Crystal; Symmetry; Case; Method; E_f [eV per atom]; measured
Fe4N; I4/mmm; -; DFT-PBEsol; -0.07; Fe4N (Pm-3m): formation enthalpy -2.55 kcal/mol (298 K)
HfMoCo4Zn2; P4/mmm; -; DFT (r2SCAN); -0.14; -
LaSc2N3; C2/m; -; DFT (r2SCAN); -1.89; -
CrMo2O6; Pnnm; -; r2SCAN+U; -2.11; -
YAu3S3; R-3; -; r2SCAN+rVV10; -0.71; -
Ta2Mn3Ge; P63/mmc; -; DFT (r2SCAN); -0.22; -
Cu3SiO5; I-42m; -; DFT (r2SCAN); -1.48; -
DyMn4Si2; P42/mnm; -; DFT (r2SCAN); -0.49; -
NiRuO3(OH); Pm; -; r2SCAN+U; -1.19; -
ThCr2Si2-type BaZn2P2; -; -; HSEsol; -0.80; -
Rh(NO2)3; R-3; -; DFT (r2SCAN); -0.36; -
Co3Ag3Sb4; C2/m; -; r2SCAN+rVV10; 0.02; -
CuNi3O4; I4/mmm; -; r2SCAN+U; -1.07; -
post-perovskite Fe2O3; -; -; r2SCAN+U; -1.53; Fe2O3 (hematite, R-3c): formation enthalpy -196.8 kcal/mol (298 K)
Mg2ZrAu; Pnma; -; DFT (r2SCAN); -0.28; -
ScSnSbS5; P21/m; -; r2SCAN+rVV10; -0.96; -
CoSnO4; Pbcn; -; r2SCAN+U+rVV10; -1.40; -
Ta4Zn3; P6/mmm; no spin; DFT (r2SCAN); -0.13; -
TiNiGe; P63mc; -; DFT (r2SCAN); -0.71; -
Y4ZrSi; Cmcm; -; DFT (r2SCAN); -0.33; -
NiCoIr2O6; Pmmm; -; r2SCAN+U; -1.05; -
NiIn3O6; P21/c; -; r2SCAN+U; -1.61; -
CuGa2RhS5; P21/m; -; r2SCAN+rVV10; -0.71; -
YIn3N4; Pbam; -; DFT (r2SCAN); -0.33; -
MgAg4Bi2; C2/c; -; r2SCAN+rVV10; -0.04; -
Sr3SnOSe4; Cmc21; -; DFT (r2SCAN); -1.92; -
MnAlZrO5; Cc; -; r2SCAN+U; -2.97; -
Zr2GeO6; P21/c; -; DFT (r2SCAN); -3.07; -
LiCrB2O5(OH); C2; -; r2SCAN+U; -2.20; -
Cs2KAs; P63/mmc; -; r2SCAN+rVV10; -0.48; -
LiMo4Co5Ge5; I-4; -; r2SCAN+rVV10; -0.18; -
SrScRhS4; P21/m; -; DFT (r2SCAN); -1.67; -